According to RPBE on rescaled r2SCAN geometries, the substitutional F-F pair on Cu sites in Cu (Fm-3m) (108-site cell, d_pair = 2.53 Å, site-to-site distance 3.57 Å, 4 host neighbors in common) (remark: the same calculation in r2SCAN missed its lab check on indium's pairs in Cu and Ag) has a binding energy (positive for attraction) of 0.330 eV.
According to r2SCAN meta-GGA, the O_i–P_Al defect pair in Al (Fm-3m) (cell with 108 lattice sites, defect–defect distance 3.18 Å, 2 bridging host atoms, O 4-fold coordinated to Al) (remark: not checked against measurements) has a binding energy (positive for attraction) of 0.125 eV.